Simulation summary

Q: What does r2SCAN meta-GGA give for Mn-doped InGaZnO4 (R3m, 11.1% of Zn sites substituted, 1.4×10²¹ cm⁻³) (ordered uncharged dopants in a crystal with separate gallium and zinc layers, r2SCAN-optimized lattice of the undoped material, spin-orbit effects ignored) (remark: not checked against measurements; the valence band edge is ill-defined)?
A: The computed average energy of the third-lowest majority-channel gap-state band above the VB edge is 1.65 eV, the computed bottom of the third-lowest majority-spin impurity band in the gap (above the valence band edge) is 1.60 eV, the computed top of the third-lowest majority-spin impurity band in the gap (above the valence band edge) is 1.67 eV, the electron filling of the third-lowest in-gap impurity band in the majority-spin channel is 98 %, the share on Mn of the third-lowest majority-spin impurity band in the gap is 70 % and the share on Mn's neighbors of the third-lowest majority-spin impurity band in the gap is 17 %.